SbTaBr₈ [#10] by PBE+D3(BJ) → d_avg (Br site to first-shell neighbours) 2.564 angstrom
HfTiBr8 [P2] by PBE+D3(BJ) → d_avg (Br site to first-shell neighbours) 2.588 angstrom